DFT results

crystal; case; functional; remark; thermochemical threshold energy at 0 K [eV]
the gas-phase ion-pair formation e⁻ + IrCp(CO)(NCMe) → IrCp(NCMe)⁻ + CO⁺ + e⁻; NCMe: acetonitrile; r2SCAN-D4//ωB97X-D3(BJ); not checked against measurements; 15.20